Crystal  Space group  Functional  Electronic DOS in a window of about ±0.2 eV centered on the Fermi energy [states/eV per atom]
orthorhombic PdCoGe₂  Pmn2₁, no. 31  DFT-r2SCAN  0.329